| crystal | system | theory | remark | overall energy of reaction per atom etched [eV] |
|---|---|---|---|---|
| β-ZrF4 (100) surface | reaction Zr* + 4 F* + 2 PEt3(g) → Zr vacancy + ZrF4(PEt3)2(g) at a top Zr atom (originally bonded to 6 F), simulation cell with a 1.54 nm² cross-section parallel to the surface | r2SCAN+rVV10 | not checked against measurements | 1.59 |
| fluorinated m-ZrO2(-111), F areal density 18.0 × 10¹⁴ cm⁻² | reaction Zr* + 4 F* + 2 Hhfac(g) → Zr vacancy + ZrF2(hfac)2(g) + 2 HF(g) at a top Zr atom (originally bonded to 6 F; already out on the surface, 6.4 Å from its lattice site), rebuilt surface structure, A_cell = 1.33 nm² | RPBE//r2SCAN+rVV10 | r2SCAN+rVV10 missed its lab check on which materials etch; the last uptake includes an O atom's return to its site; the surface has many rebuilt forms, and lower ones may exist; the surface is metastable, as it has a lower form | 1.32 |